Computed values

1. coldwellite (Ag2Pd3S), (0 0 1) slab, 7.2 Å film: TASK workfunction 4.35 eV